First-principles data

According to r2SCAN shifted to the HSE06 gap, HfSc2MnS6 in R3 has a refractive index extrapolated to infinite wavelength of 2.70, a high-frequency relative permittivity of 7.26, a real part of the complex refractive index at 589 nm of 2.99, an optical anisotropy Δn in the long-wavelength limit of 0.029, a birefringence at 589 nm of 0.076 and a threshold energy for direct absorption of 1 per micrometer of 2.58 eV.
At the r2SCAN+rVV10 shifted to the HSE06 gap level, C14H15NO2S in P-1 shows a threshold energy for direct absorption of 1 per micrometer of 5.14 eV, a theoretical E_onset − Eg of 0.04 eV, a threshold energy for direct absorption of 10 per micrometer of 5.15 eV, an optical absorption coefficient for vertical transitions at a wavelength of 589 nm of 0.00 per μm and an ideal PCE at 0.5 μm absorber thickness (direct transitions only) of 0.0 %.